Th3In5 [Cmcm] was studied in r2SCAN, where its volume equals 28 Å^3/atom.

Within PET-OMat-S (machine-learned potential), AlGa4P3As2 [R3m] is found to have a volume of 22 Å^3/atom.